Simulation summary

| Crystal | System | Method | Work function [eV] |
|---|---|---|---|
| bare Mo(110) | full inhibitor layer of (dimethylamino)dimethyl(3,3,3-trifluoropropyl)silane (bound by SiMe2(C2H4CF3)(NMe2) → SiC7H15NF3* + ½ H2), 1.54 nm² cell, 2.0 molecules per nm² | r2SCAN+rVV10 | 3.88 |